compound  space group  case  functional  remark  specific surface energy [J/m^2]
monoclinic intermetallic Ag2CuIn4  C2/m  (1 1 0) facet, d_slab = 4.1 Å  HSE06 hybrid DFT  doubtful: it includes the strain energy of another functional's geometry  0.70
rhombohedral intermetallic Ni2CuAl5  R3m  (11-20) facet, d_slab = 6.9 Å  HSE03  doubtful: it includes the strain energy of another functional's geometry  1.32
NbPd3Zn2  P4/mmm  (110) surface, 6.0 Å film  HSEsol  doubtful: it includes the strain energy of another functional's geometry  1.90
cubic ordered W0.5Mo0.5  Fd-3m  (1 1 1) facet, d_slab = 7.3 Å  DFT (PBEsol)  -  3.86
Cu3Au-type TaIr3  -  (3 1 1) facet, d_slab = 3.5 Å  MACE-MPA-0 (machine-learned potential)  -  3.00
monoclinic Ni3Sb2As2  P21/c  (0 1 0) facet, d_slab = 12.7 Å  r2SCAN meta-GGA  -  0.82
orthorhombic intermetallic VCr5  Cmmm  (1 0 0) facet, d_slab = 12.0 Å  r²SCAN+rVV10  doubtful: it includes the strain energy of another functional's geometry  3.74
Ca2ZrO4  Pbam  (100) surface, 8.5 Å film  HSE06 hybrid DFT  -  1.45
tetragonal scandium titanium tin nitride Sc2Ti2Sn2N  I4/mmm  (0 0 1) facet, d_slab = 22.1 Å  WC  -  0.82
BaGa2Si2  Cmcm  (100) surface, 6.4 Å film  MACE-MPA-0 (machine-learned potential)  -  0.60
cubic intermetallic MgZrPdZn  F-43m  (1 1 0) facet, d_slab = 9.2 Å  HISS  doubtful: it includes the strain energy of another functional's geometry  1.52
monoclinic intermetallic Sr4Mg3Zn2  C2/m  (1 1 0) facet, d_slab = 8.5 Å  PET-OMat-S (machine-learned potential)  -  0.54
Ta2PtPd4  C2/m  (100) surface, 8.9 Å film  DFT (PBEsol)  -  2.39
HfNiSi3  Cmmm  (100) surface, 7.7 Å film  r²SCAN+rVV10  -  1.69
trigonal lead tin sulfide PbSn2S3  P-3m1  (11-20) facet, d_slab = 8.2 Å  DFT-LDA  doubtful: it includes the strain energy of another functional's geometry  0.38
rhombohedral intermetallic CoPt2Ni2  R3m  (11-20) facet, d_slab = 9.2 Å  r2SCAN meta-GGA  -  2.02
Y4Ru2Ag  R-3m  (10-11) surface, 8.2 Å film  optB88-vdW  doubtful: it includes the strain energy of another functional's geometry  1.25
hexagonal intermetallic Ni3Fe  P63/mmc  (0001) facet, d_slab = 6.0 Å  r²SCAN+rVV10  -  2.51
rhombohedral InGa4P2Sb3  R3m  (11-20) facet, d_slab = 4.2 Å  DFT-LDA  doubtful: it includes the strain energy of another functional's geometry  0.54
NaCl-type LiI  -  (1 1 0) facet, d_slab = 8.4 Å  sX-LDA  doubtful: it includes the strain energy of another functional's geometry  0.24
hexagonal intermetallic SrPtZn  P-62m  (10-10) facet, d_slab = 6.3 Å  DFT-LDA  doubtful: it includes the strain energy of another functional's geometry  1.01
orthorhombic intermetallic Ti3TaMo8  Immm  (0 0 1) facet, d_slab = 4.8 Å  EAM (force field)  -  2.55
tetragonal intermetallic Pt3Cu2  P4/m  (1 1 0) facet, d_slab = 8.6 Å  rev-vdW-DF2  doubtful: it includes the strain energy of another functional's geometry  2.23
monoclinic ordered Mg0.5Cd0.5Te  C2/m  (0 1 0) facet, d_slab = 10.5 Å  PET-MAD-S 1.6 (machine-learned potential)  -  0.51
monoclinic intermetallic Ca2LaCu4Ga2  C2/m  (1 1 0) facet, d_slab = 7.8 Å  vdW-DF-C09  doubtful: it includes the strain energy of another functional's geometry  1.42
trigonal magnesium zinc oxide MgZn2O3  P-3m1  (11-20) facet, d_slab = 9.0 Å  r²SCAN+D3(BJ)-ATM  -  2.13
orthorhombic intermetallic Au2Cu  Pnma  (0 1 0) facet, d_slab = 8.0 Å  r2SCAN meta-GGA  doubtful: it includes the strain energy of another functional's geometry  1.16
hexagonal Mn6Ge2P  P-62m  (10-10) facet, d_slab = 21.9 Å  MACE-MPA-0 (machine-learned potential)  -  1.63
tetragonal intermetallic Ag2Cu5  I4/mmm  (1 0 1) facet, d_slab = 8.2 Å  DFT (PBEsol)  -  1.62
trigonal TlSbTeO6  P312  (11-20) facet, d_slab = 10.6 Å  SevenNet-0 (machine-learned potential)  -  0.67
rhombohedral cadmium sulfide CdS  R3m  (11-20) facet, d_slab = 8.2 Å  DFT-LDA  doubtful: it includes the strain energy of another functional's geometry  0.48
trigonal tungsten titanium oxide WTi2O6  P-31m  (10-10) facet, d_slab = 12.9 Å  HSE06 hybrid DFT  doubtful: it includes the strain energy of another functional's geometry  1.14